Simulation summary

formula; symmetry; case; functional; remark; result
La2Pd4Sb3As; P-4m2; neutral antimony antisite on the palladium site (site 3 of 3), vs. pure elements, 30 atoms/cell; r2SCAN+SOC; doubtful: it includes the strain energy of another functional's geometry; defect formation energy 3.07 eV
WMoSeTe3; P3m1; molybdenum-site iron (site 1 of 2), substituted fraction x = 1/6; r2SCAN+rVV10; -; substitution energy 2.02 eV
MgHfAgZn; F-43m; -; r2SCAN; -; volume 17.8 Å³/atom
Mg5Ga2 (001) surface; C2/c; slab thickness = 4.5 Å; LDA; doubtful: it includes the strain energy of another functional's geometry; surface energy 0.89 J/m2
LaY3Ag2; P4/mmm; -; MACE-MPA-0 (machine-learned potential); -; bulk modulus 43 GPa
Ba2MgF6; P-3m1; (10-10) surface, 9.9 Å film; r2SCAN+SOC; -; ionization energy 6.22 eV
Sc2NO; R-3m; neutral scandium vacancy, vs. pure elements, 28 atoms/cell; r2SCAN; -; defect formation energy 2.26 eV
MgTa2O6; P4_2/mnm; oxygen-site arsenic (site 2 of 2), substituted fraction x = 1/24; r2SCAN; -; "net spin moment of the cell 1 μB; largest spin moment on one atom 0.420 μB"
Ca3Mg3In2Ga; P-62m; -; r2SCAN+D3(BJ)-ATM; doubtful; density of states within about 0.2 eV of the Fermi level 0.484 states/eV per atom
Cr3Pd2 (110) surface; I4/mmm; slab thickness = 7.8 Å; MS-B86bl; -; computed band gap 0.00 eV
Ag6InSb; Pmm2; neutral silver vacancy (site 2 of 4), 32 atoms per supercell; PBEsol; -; density of states within about 0.4 eV of the Fermi level 0.290 states/eV per atom
Rh5Pd; P4/mmm; (110) surface, 7.6 Å film; r2SCAN; -; density of states within about 0.2 eV of the Fermi level 1.805 states/eV per atom
Hf3TiP4; P3m1; -; SevenNet-0 (machine-learned potential); -; lowest optical phonon at the zone centre (negative if imaginary) 67.48 cm⁻¹
GdFe2B2; I4/mmm; (100) surface, 5.4 Å film; PBEsol+SOC; -; "density of states within about 0.2 eV of the Fermi level 0.764 states/eV per atom; largest spin moment on one atom 6.717 μB; largest orbital moment on one atom, in size 0.062 μB"
Ta4AuSiC2 (11-20) surface; P-6m2; slab thickness = 6.3 Å; r2SCAN+D3(BJ); -; density of states within about 0.2 eV of the Fermi level 0.455 states/eV per atom
Sc9ZrIn2; P4/mmm; -; HSE06; -; density of states within about 0.4 eV of the Fermi level 0.945 states/eV per atom
Cu2HgSiS4; Pmn21; -; HSE06; -; "computed widest gap near the Fermi level 1.640 eV; computed gap between filled and empty levels 1.640 eV"
Pt5Zn2Al; Pbam; -; r2SCAN+SOC; -; density of states within about 0.4 eV of the Fermi level 0.359 states/eV per atom
FePt5Zn4; P4/mmm; -; HSE12; -; net moment 0.39 μB/atom
Au4In3SnSb4; Cm; neutral In vacancy (next to 4 Au, 3 Sb and 3 Sn), 36-atom cell; r2SCAN; -; density of states within about 0.4 eV of the Fermi level 0.357 states/eV per atom
SrMg2InSn (100) surface; I4mm; slab thickness = 11.7 Å; HISS; -; computed band gap 0.00 eV
PbZr3O7; P2_1/m; -; HSE06; -; computed band gap 4.26 eV
wolframite-type MgWO4; -; magnesium-site bismuth, substituted fraction x = 1/4; PBEsol; -; substitution energy 5.35 eV
In5AlP6; Pmm2; neutral aluminum antisite on the phosphorus site (site 3 of 4), 24 atoms per supercell; r2SCAN+D4; doubtful: the moment doesn't fit the electron count, so bands are partly filled on this k-mesh; "net spin moment of the cell 0.767 μB; largest spin moment on one atom 0.061 μB"